Simulation summary

Ti4Co6Rh2In3Ge (space group R-3m) by DFT (r2SCAN) -> calculated energy band gap 0.00 eV
HfMo2O5 (space group C2/c) by DFT (r2SCAN) -> crystallographic density D_x 8.12 g/cm³, energy above the convex hull of competing phases 93 meV per atom, energy of cohesion 6.50 eV/atom
rock-salt ZrC (space group Fm-3m) by DFT (r2SCAN) -> ΔE_f -1.00 eV/atom; vs expt.: formation enthalpy -196.65 kJ/mol (298 K)
Sr3LaWN5 (space group P2/c) by DFT (r2SCAN) -> crystallographic density D_x 6.03 g/cm³, energy above the convex hull of competing phases 43 meV per atom, energy of cohesion 5.33 eV/atom
ScInN (space group P-3m1) by DFT (r2SCAN) -> crystallographic density D_x 4.95 g/cm³, energy above the convex hull of competing phases 361 meV per atom, energy of cohesion 4.83 eV/atom, DOS at E_F 0.23 per eV per atom
CdCl2-type nickel(II) chloride by r²SCAN+U+rVV10 -> bulk modulus 31 GPa; vs expt.: bulk modulus 25.3 GPa
SnSi5 (space group I-4m2) by DFT (r2SCAN) -> ΔE_f 0.06 eV/atom
niobium trisulfide-I (space group P-1) by r²SCAN+rVV10 -> calculated E_g (direct) 0.76 eV; vs expt.: NbS3 (type II, P21/m): band gap 0.38 eV (Peierls (CDW) gap 2Δ, below the Peierls transition, resistivity)
Ba2Ag2PbBi2Te4 (space group P-3m1) by r²SCANh -> average volume per atom 36.7 Å3/atom
Li2SrCr2Se5 (space group P3m1) by DFT (r2SCAN) -> average volume per atom 21.6 Å3/atom
aluminum nitride (AlN) (space group Fm-3m) by DD-r²SCANH -> DD-r²SCANH direct–fundamental gap difference E_g,dir − E_g 1.10 eV
Cu4SnTe4 (space group C2/m) by r²SCAN+rVV10 -> net spin moment 0.00 μB per atom
Mn3Zn2Ge5 (space group P4/mmm) by DFT (r2SCAN) -> ΔE_f 0.11 eV/atom
MgB4O6F2 (space group P41212) by r²SCAN+rVV10 -> crystallographic density D_x 2.99 g/cm³, energy above the convex hull of competing phases 85 meV per atom, energy of cohesion 6.32 eV/atom
ZrV2H (space group C2) by DFT (r2SCAN) -> average volume per atom 13.3 Å3/atom
BeNi4Al6SiO16 (space group I-42d) by DFT (r2SCAN) -> ΔE_f -2.62 eV/atom